Simulation summary

HSE06 run on monoclinic hafnium(IV) oxide, interstitial ruthenium atom, spin magnetic moments of 1 and 0 μB in charge states +1 and 0, respectively (remark: the host also self-traps holes; such values missed their lab check) finished: PL band width W(0 K) for hole capture by the 0 state = 0.47 eV